[r2SCAN+rVV10] TaNaB₃ [R3̄m, No. 166]: shear modulus μ = 58 GPa, E-modulus = 146 GPa
[r2SCAN] Ti₂CoTe₄ [P2/c, No. 13]: net magnetization = 0.14 μ_B/atom
[r2SCAN+rVV10] La₂CsSbS₂ [P3̄m1, No. 164]: compression modulus = 44 GPa
[r2SCAN] InZr₂C (0001) surface [R3̄m, No. 166]: surface formation energy = 1.67 J/m^2
[r2SCAN] AlZn₂CuTe₄ [I4̄2m, No. 121]: heat of formation = -0.50 eV atom⁻¹
[r2SCAN] WNb₁₂Ta₃Cu₁₆O₄₈ [P2, No. 3]: net magnetization = 0.01 μ_B/atom
[r2SCAN] CrAgBa₃N₃ [P6₃/m, No. 176]: net magnetization = 0.00 μ_B/atom
[r2SCAN] Be₄₉C₁₇N₁₀ (0001) surface [R3m, No. 160]: surface formation energy = 1.45 J/m^2
[r2SCAN] Al₈W₅ [I4/m, No. 87]: heat of formation = 0.02 eV atom⁻¹
[r2SCAN] Fe₄Sr₂GeAs₃ [Pmn2₁, No. 31]: largest atomic magnetic moment = 2.94 μ_B, magnetisation μ0M = 0.04 T, Fermi-level spin polarization magnitude = 52 %, ferromagnetic stabilization energy relative to the lowest competing magnetic order = -103.1 meV per magnetic atom
[r2SCAN] ZnHfSi [Pnma, No. 62]: heat of formation = -0.51 eV atom⁻¹
[r2SCAN] BaCuSi2O6 [I4/mmm]: theoretical band gap = 1.95 eV